Computed values

MgSc2Pd4Sn (space group #166), neutral scandium-on-palladium antisite (next to 3 Mg, 6 Pd, 4 Sc and 1 Sn), 32-atom host supercell, chemical potentials taken from the elemental phases | r2SCAN | defect formation energy 1.77 eV
Sc3Ag2Ga4 (001) surface (space group #12), 21.8 Å thick film | HISS | work function 4.23 eV